Calculated properties

r2SCAN+rVV10 predicts that Cu₂Hg₂SiSe₅ (No. 5) has a volume of 23.5 Å³/atom.
r2SCAN+rVV10 gives Ru3AlSb4 (Pm) a formation energy per atom of -0.09 eV atom⁻¹.
r2SCAN gives the (0001) surface of Na2Mg3Pb2 (R-3m) a vacuum work function of 2.34 eV.
r2SCAN gives PdHf₂O₅ (No. 10) a formation energy per atom of -2.86 eV atom⁻¹.
r2SCAN gives Ti3SiN2 (P63/mmc) a shear modulus of 138 GPa and a modulus of elasticity of 342 GPa.
r2SCAN predicts that Ti₅Ge (No. 11) has a formation energy per atom of -0.29 eV atom⁻¹.
r2SCAN predicts that the (10-10) surface of Fe7B3 (P63mc) has a vacuum work function of 4.17 eV.
r2SCAN predicts that the (001) facet of Ba₂TcO₄ (No. 139) has a surface energy per unit area of 0.49 J/m².
r2SCAN predicts that PdRuMoO₆ (No. 2) has a calculated bandgap energy of 0.00 eV.
r2SCAN+U gives NiFeHTeO₆ (No. 1) a density ρ of 5.60 g/cc and an energy above the lowest-energy combination of other phases of 47 meV/atom.
r2SCAN+U+rVV10 gives FeO(OH) (Pmc21) a calculated bandgap energy of 2.73 eV.
PBEsol predicts that Zr₂Fe₃Si (No. 194) (remark: the magnetic order is undecided) has a net magnetic moment μ of 0.64 μB per atom.
r2SCAN+rVV10 predicts that GeMo₂O₇ (No. 13) has a net magnetic moment μ of 0.00 μB per atom.
r2SCAN predicts that MgRu (P4/mmm) (no spin) has a formation energy per atom of 0.25 eV atom⁻¹.
r2SCAN+U gives Ni2FeOsO6 (R3) a calculated bandgap energy of 1.14 eV.
r2SCAN predicts that BaIn₂ZrSe₆ (No. 15) has a formation energy per atom of -1.27 eV atom⁻¹.
r2SCAN gives Au₂RuMoO₆ (No. 7) a volume of 12.9 Å³/atom.
r2SCAN+rVV10 predicts that CdSnSb₂ (No. 115) has a volume of 34.4 Å³/atom.
r2SCAN gives SrSn2Se5 (C2/c) (no spin) a calculated E_g (direct) of 0.78 eV.
r2SCAN+rVV10 predicts that Mn₃CoSb₅ (No. 36) has a volume of 20.6 Å³/atom.
r2SCAN gives Ta3Ru5 (Cmmm) a compression modulus of 281 GPa.
r2SCAN predicts that SnGe₂Si (No. 29) has a formation energy per atom of 0.04 eV atom⁻¹.
r2SCAN+U gives CuGaO2 (P-6m2) a formation energy per atom of -1.20 eV atom⁻¹.
r2SCAN+U+rVV10 gives Mo2O2BrCl5 (P21) a compression modulus of 17 GPa.
r2SCAN predicts that ZnTaN₂ (No. 71) has a density ρ of 6.97 g/cc, an energy above the lowest-energy combination of other phases of 200 meV/atom and a cohesive energy of 5.45 eV atom⁻¹.
r2SCAN predicts that CoPd₅Si₃ (No. 38) has a compression modulus of 181 GPa.
r2SCAN predicts that Ca₄VO₅ (No. 166) has a volume of 12.8 Å³/atom.
r2SCAN+U gives quadruple perovskite NdCu₃Fe₄O₁₂ a shear modulus of 104 GPa and a modulus of elasticity of 268 GPa.
r2SCAN predicts that CuGePSe (No. 160) has a volume of 20.3 Å³/atom.
r2SCAN+rVV10 predicts that AgMn₄AsTe₃ (No. 25) has a shear modulus of 13 GPa and a modulus of elasticity of 34 GPa.
r2SCAN predicts that V₂CN (No. 194) has a volume of 8.7 Å³/atom.
r2SCAN predicts that Mn₄AlSnGe (No. 191) has a density ρ of 6.87 g/cc, an energy above the lowest-energy combination of other phases of 211 meV/atom, a cohesive energy of 3.35 eV atom⁻¹ and a DOS(E_F) of 0.38 per eV per atom.